Cu6MgOF11 [P1, No. 1] / DFT (r2SCAN) / atomic volume 11.6 Å³ per atom
Zr4FeRh [P4/mcc, No. 124] / DFT (r2SCAN) / atomic volume 19.5 Å³ per atom
ScPdGa [Pnma, No. 62] / DFT (r2SCAN) / atomic volume 17.2 Å³ per atom
CsK4CuSb2 [R-3m, No. 166] / r²SCAN+rVV10 / atomic volume 36.3 Å³ per atom
Ti4SbAsN2 [P-6m2, No. 187] / DFT (r2SCAN) / atomic volume 13.7 Å³ per atom
KRuH2Cl8 [P-1, No. 2] / r²SCAN+rVV10 / atomic volume 22.4 Å³ per atom
Ac2PH2I [P-3m1, No. 164] / DFT (r2SCAN) / atomic volume 24.1 Å³ per atom
Tl2PbCeSe4 [P2/m] / r²SCAN+rVV10 / atomic volume 30.1 Å³ per atom
La2Mn3Ge5 [Ibam, No. 72] / DFT (r2SCAN) / atomic volume 19.6 Å³ per atom
BiScRuO6 [P-31c, No. 163] / DFT (r2SCAN) / atomic volume 12.5 Å³ per atom
InSb2Se [R3m, No. 160] / r²SCAN+rVV10 / atomic volume 28.6 Å³ per atom
KCaAs [P4/nmm, No. 129] / r²SCAN+rVV10 / atomic volume 32.8 Å³ per atom